Computed values

transition-state theory on rev-vdW-DF2//r²SCAN+rVV10 predicts that the reaction O-[C3H9Si]* + HfCp2Me2 → O-Hf(C5H5)2Me* + [C3H9Si]Me (HfCp2Me2 = bis(cyclopentadienyl)dimethylhafnium) at a full inhibitor layer of (dimethylamino)trimethylsilane (bound by SiMe3(NMe2) + H* → SiC3H9* + C2H7N; 2.8 per nm²), less one molecule per cell, on a-SiO2 (4.1 OH/nm²) (1.45 nm² cell, gas at 10 Pa) (remark: not checked against measurements; an unconfirmed saddle; one patch of a glass that a learned potential made; the slab has a lower form; with estimated vibrations) has a lg(k/s⁻¹) for the reaction starting from the adsorbed state, 250 °C of -7.5.

transition-state theory on ωB97M-V//r²SCAN+rVV10 gives the reaction N-H* + B2H6 → N-B2H5* + H2 on amorphous Si3N4 with 4.3 NH2 and 4.3 NH per nm² (1.16 nm² cell, gas at 10 Pa) (remark: r2SCAN+rVV10 missed its lab check on sticking probabilities; a higher saddle may lie on the way; its edge-sharing tetrahedra may be unusually reactive; one patch of a glass that a learned potential made; other bonds change too; the saddle may be that of another motion; the slab has a lower form; with estimated vibrations) a lg(k/s⁻¹) for the reaction starting from the adsorbed state, 250 °C of -7.5.